TiMoReSe6 (Cm), -1.2% biaxial strain in the (010) plane / r2SCAN+rVV10 / d_max from Re to its first coordination shell 2.516 angstrom / out-of-plane strain normal to (010) 0.437 %